DFT results

With r²SCAN, we obtain for the (10-10) surface of Ta2C [P-31m] (17.1 Å film) a surface energy σ of 3.51 J m⁻².
With GGA-PBEsol, we obtain for a (001) slab of monoclinic CsTeSe₃ [P2₁/c] (13.1 Å film) a surface energy σ of 0.16 J m⁻².
Calculations on a (110) slab of orthorhombic In₂TeS [Pmn2₁] (15.6 Å film) with PET-MAD-S 1.6 (machine-learned potential) yield a surface energy σ of 0.33 J m⁻².
Calculations on a (100) slab of orthorhombic Cu₅Pt₂Ge [Pbam] (13.1 Å film) with HSE (remark: doubtful: it includes the strain energy of another functional's geometry) yield a surface energy σ of 1.55 J m⁻².
Calculations on a (010) slab of monoclinic Sn₃Pd₂Ca₃ [C2/m] (4.6 Å film) with HSE12s (remark: doubtful: it includes the strain energy of another functional's geometry) yield a surface energy σ of 0.99 J m⁻².
With PET-OMAD-S (machine-learned potential), we obtain for a (001) slab of monoclinic Sb₃Te₂Se₂ [C2/m] (14.3 Å film) a surface energy σ of 0.15 J m⁻².
With HSE, we obtain for a (100) slab of tetragonal Zn₂CuMgSe₄ [I4̄2m] (8.4 Å film) (remark: doubtful: it includes the strain energy of another functional's geometry) a surface energy σ of 0.67 J m⁻².
With EAM (force field), we obtain for a (110) slab of orthorhombic NiPt₂Co [Pmm2] (4.3 Å film) a surface energy σ of 2.37 J m⁻².
With r2SCAN+SOC, we obtain for the (100) surface of Hf2Nb2CN2 [Imm2] (11.0 Å film) (remark: doubtful: it includes the strain energy of another functional's geometry) a surface energy σ of 1.74 J m⁻².
With vdW-DF3-opt1, we obtain for a (311) slab of cubic PtK₂ [Fm3̄m] (11.3 Å film) (remark: doubtful: it includes the strain energy of another functional's geometry) a surface energy σ of 0.44 J m⁻².
With r²SCAN, we obtain for the (001) surface of VW2 [I4/mmm] (4.6 Å film) a surface energy σ of 4.31 J m⁻².
With HSE12s, we obtain for a (110) slab of tetragonal AuPd₂Fe [P4/mmm] (5.9 Å film) (remark: doubtful: it includes the strain energy of another functional's geometry) a surface energy σ of 1.24 J m⁻².
With r²SCAN, we obtain for a (010) slab of orthorhombic Cu₂CoSc₃ [Cmmm] (20.2 Å film) (remark: doubtful: it includes the strain energy of another functional's geometry) a surface energy σ of 1.34 J m⁻².
Calculations on a (001) slab of orthorhombic BiSn₅Mg₆ [Immm] (14.5 Å film) with GGA-PBEsol yield a surface energy σ of 0.58 J m⁻².
Calculations on a (100) slab of monoclinic V₂GeO₆ [C2/m] (6.9 Å film) with GGA-PBEsol yield a surface energy σ of 0.64 J m⁻².
Calculations on the (110) surface of YbB6 [Pm-3m] (11.6 Å film) with N12 (remark: doubtful: it includes the strain energy of another functional's geometry) yield a surface energy σ of 3.21 J m⁻².
With PET-OMat-S (machine-learned potential), we obtain for a (100) slab of tetragonal Pt₃CaP [I4mm] (6.0 Å film) a surface energy σ of 1.10 J m⁻².
Calculations on the (0001) surface of Ti6Sn2O [P-3m1] (18.9 Å film) with SevenNet-l3i5 (machine-learned potential) yield a surface energy σ of 1.20 J m⁻².
Calculations on the (010) surface of BeZnS2 [Pmn21] (7.2 Å film) with HSE12s (remark: doubtful: it includes the strain energy of another functional's geometry) yield a surface energy σ of 0.55 J m⁻².
With HSE, we obtain for the (001) surface of Au3Ag7 [C2/m] (14.3 Å film) (remark: doubtful: it includes the strain energy of another functional's geometry) a surface energy σ of 0.99 J m⁻².
With HSE12s, we obtain for the (110) surface of Li2PtAl [F-43m] (12.7 Å film) (remark: doubtful: it includes the strain energy of another functional's geometry) a surface energy σ of 1.10 J m⁻².
Calculations on the (010) surface of Cd2ZnSe3 [Imm2] (12.6 Å film) with HSE yield a surface energy σ of 0.32 J m⁻².
Calculations on a (112̄0) slab of hexagonal AlAuTi [P6₃/mmc] (4.4 Å film) with PET-OMAD-S (machine-learned potential) yield a surface energy σ of 1.56 J m⁻².
With r²SCAN, we obtain for a (010) slab of orthorhombic ZnCa₃ [Pnma] (14.9 Å film) a surface energy σ of 0.56 J m⁻².
With GGA-PBEsol, we obtain for a (010) slab of orthorhombic AuAg₃S₂ [Ibam] (6.3 Å film) a surface energy σ of 0.28 J m⁻².
With PBEsol+SOC, we obtain for a (100) slab of matlockite-type gadolinium oxychloride (5.8 Å film) a surface energy σ of 0.90 J m⁻².
Calculations on a (100) slab of monoclinic Sr₂O₅I [C2] (4.5 Å film) with vdW-DF-cx (remark: doubtful: it includes the strain energy of another functional's geometry) yield a surface energy σ of 1.24 J m⁻².
With r²SCAN, we obtain for the (11-20) surface of Y2Cu6Al [P-3m1] (10.7 Å film) a surface energy σ of 1.49 J m⁻².
With HSE03, we obtain for a (001) slab of tetragonal MnTa₂ [I4/mmm] (14.5 Å film) (remark: doubtful: it includes the strain energy of another functional's geometry) a surface energy σ of 3.36 J m⁻².
With r²SCAN, we obtain for a (100) slab of tetragonal Au₄Ti [I4/m] (9.7 Å film) a surface energy σ of 1.65 J m⁻².
With HSE, we obtain for the (100) surface of CaMgSb [I4/mmm] (6.6 Å film) (remark: doubtful: it includes the strain energy of another functional's geometry) a surface energy σ of 0.86 J m⁻².
With r2SCAN+SOC, we obtain for a (110) slab of tetragonal In₂AsSb [I4̄2d] (8.9 Å film) (remark: doubtful: it includes the strain energy of another functional's geometry) a surface energy σ of 0.49 J m⁻².